Simulation summary

r2SCAN meta-GGA run on AuLaSrSi3 (Fmmm, no. 69) finished: energy of formation = -0.76 eV per atom
r²SCAN+U run on CsU2O6 (P-1) finished: energy of formation = -3.19 eV per atom [experiment: Cs2U4O12 (phase not stated): formation enthalpy = -5571.8 kJ/mol (298.15 K)]
r2SCAN meta-GGA run on FeNi3Zn2 (P4/mmm) finished: energy of formation = -0.18 eV per atom
r2SCAN meta-GGA run on EuLaH5 (I41md, no. 109) finished: energy of formation = -0.69 eV per atom
r²SCAN+rVV10 run on C10H10N4 (P-1) finished: energy of formation = -0.05 eV per atom
r²SCAN+rVV10 run on Li2Rb2P2Se6 (C2/m, no. 12) finished: energy of formation = -0.88 eV per atom
r2SCAN meta-GGA run on PdThP2 (I-4m2, no. 119) finished: energy of formation = -1.17 eV per atom
r2SCAN meta-GGA run on Pt5TaMg4 (P4/mmm, no. 123) finished: energy of formation = -0.86 eV per atom